DFT results

Na-Al co-doped h-BN-like ZnO (16.7% Na, 16.7% Al of cation sites), constrained to be planar, stress-free, one quasi-random Zn32Na8Al8O48 cell by r²SCAN (remark: not checked against measurements) -> total energy difference with respect to the wurtzite phase 76.9 meV per formula unit
reaction Hf(N(CH3)2)2N* → Hf(N(CH3)2)N* + N(CH3)2* on Hf/N-terminated HfN(100) by optB88-vdW//rev-vdW-DF2 (remark: this method puts whole depositions too far uphill; the program warned about an electronic state) -> energy change of the surface reaction, each species adsorbed on its own 1.04 eV
indium gallium zinc oxide (InGaZnO$_{4}$) (P2/m, no. 10), Ga-site vacancy, Ga and Zn ordered in rows, charge 0, spin 1/2, about C1 symmetry, nucleus: In with 6 O at 2.15 to 2.22 Å, 3.88 Å from the atom with the most spin by r2SCAN on HSE06 geometries (remark: the state is in doubt) -> C$_{Q}$(¹¹⁵In) 182 MHz, atomic spin population (Voronoi partitioning) 0.000 electrons
EtOH adsorbed on hydroxylated rutile SnO2(110), with 4.7 terminal OH and 4.7 bridging OH per nm², coverage 0.78 per nm², intact by rev-vdW-DF2//r2SCAN+rVV10 (remark: not checked against measurements; depends on the slab's thickness) -> adsorption energy (negative if bound) -0.72 eV
aqueous process that converts NH$_{2}$OH + Zn(OH)(OZn(OH)(H$_{2}$O)$_{2}$)(H$_{2}$O)$_{2}$ to Zn(OH)(ONH$_{2}$)(H$_{2}$O)$_{2}$ + Zn(OH)$_{2}$(H$_{2}$O)$_{2}$, undissociated molecules at 1 mol/L in pure water, no explicit solvent by r2SCAN-D4/SMD//B3LYP-D4 (remark: checked against only a few measurements) -> reaction free energy at 25 °C 52.3 kJ/mol
reaction Ti(C2H5)CpCl2* → Ti(C2H4)CpCl2* + H* on Al-terminated γ-TiAl(110) by harmonic transition-state theory on rev-vdW-DF2 (remark: this method missed its lab check on barriers; the barrier may be too low, as DFT didn't follow the whole path; the barrier may be far too high, as the path may not begin at the reactant's lowest pose) -> log10 of the rate constant of the forward reaction in s⁻¹ at 200 °C 2.6, log10 of the rate constant of the forward reaction in s⁻¹ at 300 °C 4.3, log10 of the rate constant of the forward reaction in s⁻¹ at 400 °C 5.5, log10 k$_{b}$ (s⁻¹ per site, unit coverages) at 300 °C 5.4
interstitial H near the interface of nitrided SiO2 on the polar faces of 4H-SiC, 3.5 Å into the amorphous SiO2 from interface 1, the Si face, (0001), of 4H-SiC against nitrided SiO2, bonded to 1 O at charge +1, bonded to 1 Si at charge -1, Fermi level at the VBM of 4H-SiC, against H2 molecules by HSE06 (remark: one site in one model; not checked against measurements) -> formation energy (q = 0) 2.31 eV, formation energy (q = -1) 3.95 eV
*HCO → *CO + *H on Mo$_{3}$Si(110) (Si-terminated) by r2SCAN+rVV10//rev-vdW-DF2 (remark: the same calculation in rev-vdW-DF2 missed its lab check; the saddle is mainly another motion than the bond's breaking) -> E$_{TS}$ − E$_{IS}$, with the adsorbed reactant as initial state 0.55 eV
CO adlayer on the Pt(111) surface, 1.29 nm² cell by rev-vdW-DF2 -> Φ at 13.2 adsorbates per nm² 5.83 eV, Bader net charge per adsorbed species (mean) at 13.2/nm² -0.08 e, Φ at 14.8 adsorbates per nm² 5.75 eV, Bader net charge per adsorbed species (mean) at 14.8/nm² -0.08 e
isolated neutral V–Ir atom pair, lowest electronic state found, the interaction energy over the bare nuclei's repulsion by scalar-relativistic r2SCAN (remark: not checked against measurements) -> screening function at an interatomic distance of 0.7 Å 0.0189, screening function at an interatomic distance of 0.8 Å 0.0122, screening function at an interatomic distance of 0.9 Å 0.00796
gold atom replacing platinum in a free-standing 1T-PtSe$_{2}$ monolayer by r2SCAN+rVV10 -> favored charge state with the Fermi energy at the gap centre 0.00 e
MoOCl4 adsorbed on Ru(0001), with a quarter layer of O in hcp hollows (2×2), coverage 0.99 per nm², reacted: split into MoOCl3 (on O and Ru) and Cl (on Ru), 1 Mo-Cl bond opened by vdW-DF2 (remark: not checked against measurements; other products may be lower) -> ΔE$_{ads}$, reactive, from the gas phase (exothermic < 0) -2.68 eV
HfF$_{4}$(100) carrying one additional HfF$_{4}$ formula unit, reaction Hf* + 4 F* + SiCl4(g) → HfF3Cl(g) + SiFCl3(g) at the added Hf atom (originally bonded to 6 F), 1.52 nm² cell by HSE06-D3(BJ)//r2SCAN+rVV10 (remark: r2SCAN+rVV10 missed its lab check on which materials etch) -> overall reaction energy, normalized per atom removed 1.38 eV
HfF$_{4}$ on θ-TaN(0001), clean Ta-terminated slab, coverage 1.12 per nm², reacted: split into HfF3 (on Ta) and F (on Ta), 1 Hf-F bond opened by r2SCAN+rVV10 (remark: this method missed its lab check; the surface is metastable, as it has a lower form; other products may be lower) -> ΔE$_{ads}$, reactive, from the gas phase (exothermic < 0) -2.89 eV
a-Al$_{2}$O$_{3}$ (7.2 OH/nm²), reaction [C2H5O]* + MoOCl4 → Cl* + [C2H5O]MoOCl3 at a full inhibitor layer of ethanol (bound by EtOH + OH* → C2H5O* + H2O; 5.4 per nm²), less one molecule per cell,, 1.11 nm² cell by HSE06-D3(BJ)//r2SCAN+rVV10 (remark: not checked against measurements; in the adsorbed product the ligand only bridges to the surface; one patch of a glass that a learned potential made; the slab has a lower form) -> reaction energy before product desorption, relative to the separated reactants -0.65 eV
thermal ALD of CuAl2 on Al-terminated θ-CuAl2(001) from [CuCl]3, then Al(CH3)3, then H2, doses: 10 Pa for 2 s then 100 Pa for 10 s then 100 Pa for 10 s, with 5 s purges by a mean-field microkinetic model on rev-vdW-DF2 (worse than guessing on published processes) (remark: this model missed its lab check; growth from the precursor alone may be false; saturation is unsure, as dense layers rebuild the surface; self-limited growth, off the film's composition) -> net GPC (Al, 100 °C) 0.00 atoms/nm², net GPC (Cu, 100 °C) 0.48 atoms/nm²
one nickel atom on an unsupported 1H-phase WSe$_{2}$ monolayer with one selenium vacancy on the upper side, where it lands from above, in a periodic sheet of 80 atoms by HSE06+rVV10 on r2SCAN+rVV10 geometries -> HOMO energy referenced to vacuum at the atom-bearing face -5.48 eV, lowest unoccupied level relative to vacuum on the atom side -3.83 eV
a-In–Ga–Zn–O with cation ratio In:Ga:Zn = 3:1:2, O atom (bonded to 1 In and 2 Zn; 3.24 Å from the defect) at interstitial H (charge -1; as H on metal; nearest metals Zn at 1.8 Å, In at 1.9 Å, In at 2.8 Å, Zn at 3.1 Å and Ga at 3.3 Å) by r²SCAN (remark: not checked against measurements; a learned potential made the glass; usually not the lowest form at this charge; without the cell's charged background, about 0.2 eV higher per unit of positive charge; with the core hole its sign may differ) -> initial-state O 1s core-level binding energy shift relative to the O average in the defect-free film -0.41 eV, initial-state ΔBE(O 1s) vs. the same atom without the defect -0.26 eV
Cl-covered Ge(111), reaction SiH4(g) + Cl* → SiH3* + HCl(g) (exchange with a surface group; the two bonds swap partners) at a surface Ge atom, 1.25 nm² cell by rev-vdW-DF2//r2SCAN+rVV10 (remark: not checked against measurements) -> precursor-state adsorption energy before reaction (negative = bound) -0.13 eV, energy of reaction between isolated reactants and isolated products 0.13 eV, energy of the adsorbed products relative to the separated reactants, before desorption -0.04 eV, E$_{des}$ (product) 0.17 eV
iPr-dad adsorbed on Ni-terminated δ-Ni2Si(100) (axes b < a < c), iPr-dad: 1,4-diisopropyl-1,4-diazabutadiene by RPBE//rev-vdW-DF2 (remark: the same calculation in rev-vdW-DF2 missed its lab check) -> adsorption energy E$_{ads}$ (negative = bound) -0.35 eV, reaction energy to form it from the gases CH$_{4}$, NH$_{3}$ and H$_{2}$ 9.25 eV
Al(C2H5)3* + RhCl3* → Al(C2H5)3Cl* + RhCl2* on RhAl(110) (Al/Rh termination) by rev-vdW-DF2 (remark: this method missed its lab check; only an estimate, as no saddle converged) -> energy barrier measured from the isolated adsorbed reactants 0.58 eV
wurtzite AlN with B on 8.33% of the cation sites, (0001) film at +3% biaxial strain, one quasi-random Al44B4N48 cell, uniform polarization reversal through the layered hexagonal structure by PBEsol -> spontaneous polarization P$_{s}$ (half the switched charge along c) 123.0 μC/cm2
the gas-phase reaction HfBr3 → HfBr2 + Br by a collision-limit estimate on r2SCAN-D4//PBE0-D3(BJ) (remark: not checked against measurements) -> upper-limit estimate of log10(k$_{∞}$ / s⁻¹) at T = 200 °C -34.2, upper-limit estimate of log10(k$_{∞}$ / s⁻¹) at T = 300 °C -25.4, upper-limit estimate of log10(k$_{∞}$ / s⁻¹) at T = 400 °C -19.2
Si$_{3}$N$_{4}$ with an overlayer of SiO$_{2}$ (model 2), O atom (bonded to 2 Si at 1.67 to 1.68 Å with an angle of 114°; 2.5 Å from the defect's centre; 2.0 Å into the amorphous Si3N4 from the interface) at a Si dangling bond (backed by three N) (charge -1; 2.5 Å into the amorphous Si3N4 from the interface) in a stack by r2SCAN ΔSCF on HSE06 geometries (remark: atoms' shifts narrowly missed their lab check; one small model of the interface) -> O 1s BE shift vs. the same atom without the defect -1.25 eV